Computed values

CsRb2Hg2Br7 in I4/mmm was studied in r2SCAN+rVV10, where its calculated direct band gap with SOC equals 1.16 eV.
FeMoNi2 in I-4m2, tetragonal was studied in r2SCAN meta-GGA, where its magnetic moment per atom equals 0.26 μ_B/atom.
BaHo2S4 in Pnma was studied in r2SCAN+rVV10, where its formation enthalpy equals -2.52 eV atom⁻¹.
Al3GaY2 in Pmm2, orthorhombic was studied in r2SCAN meta-GGA, where its Im ε_inter at ħω = 0.5 eV equals 11, its Im ε_inter at ħω = 0.75 eV equals 19, its Im ε_inter at ħω = 1 eV equals 26, its Im ε_inter at ħω = 1.25 eV equals 25, its Im ε_inter at ħω = 1.5 eV equals 22 and its Im ε_inter at ħω = 2 eV equals 22.